A Ga atom (bonded to 5 O at 1.89 to 2.05 Å) in amorphous indium-gallium oxide (1:5 In:Ga) (sample 8, generated by quenching, no defect introduced) was studied in LAK on r2SCAN geometries (remark: such values missed their lab check; a learned potential made the glass), where its quadrupole coupling C_Q of ⁷¹Ga equals 16.0 MHz.
A Ga atom (with a share of the trapped electrons; neighbours O at 1.85, 1.89 and 1.91 Å; nearest metal Ga at 2.44 Å; 1.5 Å from the defect) at an O vacancy (charge 0; the missing O was bonded to 2 Ga and 1 Zn; nearest metals Ga at 1.2 Å, Ga at 1.5 Å, Zn at 2.7 Å, Ga at 3.5 Å and Zn at 3.6 Å) in amorphous gallium-zinc oxide (2:1 Ga:Zn) was studied in LAK on r2SCAN geometries (remark: such values missed their lab check; a learned potential made the glass; includes a lasting rearrangement of the glass), where its quadrupole coupling C_Q of ⁷¹Ga equals -22.9 MHz and its field-gradient asymmetry η equals 0.34.
Within r2SCAN with semicore states, a Ga atom (bonded to 4 O at 1.79 to 2.00 Å) in amorphous 1:4:1 indium-gallium-zinc oxide (sample 3, generated by quenching, no defect introduced) (remark: such values missed their lab check; a learned potential made the glass) is found to have a quadrupole coupling C_Q of ⁷¹Ga of 30.3 MHz.
Within HSE06 on r2SCAN geometries, a Ga atom (bonded to 4 O; 2.81 Å from the defect) at an O vacancy holding one H (charge +1; as H on metal; the missing O was bonded to 3 Ga; nearest metals Ga at 1.9 Å, Ga at 2.0 Å, Ga at 2.4 Å, Ga at 2.8 Å and Ga at 3.6 Å) in amorphous Ga2O3 (remark: such values missed their lab check; a learned potential made the glass) is found to have a quadrupole coupling C_Q of ⁷¹Ga of 6.4 MHz.
A Ga atom (neighbours O at 1.83, 1.87, 1.97, 1.99 and 2.03 Å; nearest metal Ga at 2.92 Å; 2.38 Å from the defect) at interstitial H (charge +1; as a hydroxyl; nearest metals Ga at 2.3 Å, Ga at 2.4 Å, Ga at 2.5 Å, Ga at 2.6 Å and Ga at 3.4 Å) in amorphous Ga-Zn oxide (Ga:Zn = 5:1) was studied in HSE06 on r2SCAN geometries (remark: such values missed their lab check; a learned potential made the glass; includes a lasting rearrangement of the glass), where its quadrupole coupling C_Q of ⁷¹Ga equals -20.1 MHz and its field-gradient asymmetry η equals 0.73.